Task: estimate the rev-vdW-DF2 result for a bilayer of WSSe (S-W-Se from the bottom) on MoSSe (S-Mo-Se from the bottom) in AbA CaC stacking (sites lettered from the bottom, anions in capitals, strained to a common lattice) (remark: not checked against measurements).
Answer: VBM energy with the top-side vacuum level set to zero -4.650 eV and conduction band edge with respect to the vacuum level above the slab -3.573 eV

Task: estimate the LDA result for parallel-stacked bilayer BN (Ab Bc registry) (stacking notation starts at the bottom, capitals mark anions) (remark: not checked against measurements).
Answer: VBM energy with the top-side vacuum level set to zero -5.986 eV and conduction band edge with respect to the vacuum level above the slab -1.659 eV